Simulation summary

Calculations on the (100) AgZnGa surface (space group I4mm) (12.1 Å thick film) with HISS (remark: doubtful) yield an average DOS within approximately ±0.2 eV of the Fermi level of 0.200 states/eV per atom. Calculations on the (110) RuCuAl2 surface (space group Fm-3m) (8.4 Å thick film) with vdW-DF-C09 yield an average DOS within approximately ±0.2 eV of the Fermi level of 0.409 states/eV per atom.